Simulation summary

Compound  System  Functional  Mean free path above which phonons carry half of the heat at 300 K (Boltzmann transport, machine-learned potential) [nm]
α-sodium disulphide  temperature: 300  Boltzmann equation in PET-MAD (on a structure that the potential relaxed and DFT didn't)  9.5